crystal, space group, method, bulk elastic modulus [GPa]
orthorhombic CeCrB4, "Pbam, No. 55", r2SCAN, 198
tetragonal CaNiSi3, "I4mm, No. 107", r2SCAN, 105
rhombohedral Co10Ge3O16, "R-3m, No. 166", r2SCAN+U, 182
brownmillerite Sr2In2O5, -, r2SCAN, 110